First-principles data

- amorphous InGaZnO4, O atom (bonded to 3 In and 1 Zn; 3.44 Å from the defect) at interstitial H (charge +1; as a hydroxyl; nearest metals Ga at 2.5 Å, In at 2.6 Å, In at 2.7 Å, In at 2.9 Å and Ga at 2.9 Å): r2SCAN (remark: not checked against measurements; a learned potential made the glass; includes a lasting rearrangement of the glass; without the cell's charged background, about 0.2 eV higher per unit of positive charge; with the core hole its sign may differ) initial-state O 1s binding-energy shift (relative to its element's mean in the defect-free film) 0.42 eV, initial-state O 1s binding-energy shift (relative to the same atom without the defect) 0.01 eV
- IrAl [Pm-3m], isolated 0.64 nm thick (110) slab, 3-monolayer film, J ∥ [001], 300 K: r2SCAN (remark: not checked against measurements) ballistic conductance per width (Fermi level shifted by -0.2 eV) 8.70 G₀/nm, ballistic conductance per width (Fermi level shifted by -0.1 eV) 8.82 G₀/nm, ballistic conductance per width (Fermi level shifted by +0.1 eV) 8.34 G₀/nm, ballistic conductance per width (Fermi level shifted by +0.2 eV) 8.01 G₀/nm
- surface reaction MoO3_ads → MoO2_ads + O_ads on single-crystal Mo(111): rev-vdW-DF2 Mo-O distance in the transition state (breaking bond) 3.49 Å, magnitude of the transition state's imaginary frequency (rigid slab) 73 cm-1, net Bader charge on the adsorbate in the transition state -2.33 e, zero-point correction to the forward barrier -0.03 eV
- polar orthorhombic (Pca21) HfO2 with Mo on 6.25% of the cation sites and compensating vacancies on 3.12% of the cation sites, stress-free, one quasi-random Hf29Mo2O64 cell, uniform polarization reversal with the polar and spacer layers swapping roles: r2SCAN+rVV10 (remark: this method missed its lab check; another path to the same state is lower; real films switch at far lower fields) intrinsic coercive field from the path's steepest slope (forward) 13.2 MV/cm, intrinsic coercive field from the path's steepest slope (backward) 12.4 MV/cm